1. Al₃Fe₂Y₃O₁₂ garnet: r²SCAN+U volume 11.3 Å³/atom
2. MnMg₂OF₄ in Pnnm, No. 58: r²SCAN+U volume 11.2 Å³/atom